Calculated properties

A15 Ti3Pd, substitutional Cd on the Pd site, sublattice concentration 1/8
functional: EV93
DOS near EF (about ±0.4 eV): 1.317 states/eV per atom